At the r2SCAN level, Hf2 O9 Pb3 Sn1 (Cm) (remark: doubtful) shows a mean electron effective mass of 0.36 electron masses.